Calculated properties

With DFT (PBEsol), we obtain for Ge₂Bi₂Te₅ [Cm, no. 8] ((001) biaxial strain, ε = -0.8%) a maximum first-shell bond length around germanium of 3.255 Å and an out-of-plane strain normal to (001) of 0.398 %. With DFT (PBEsol), we obtain for Mo2Ti2Si3Ge [Pm] (-1% biaxial strain in the (001) plane) a maximum first-shell bond length around germanium of 2.989 Å and an out-of-plane strain normal to (001) of 0.916 %.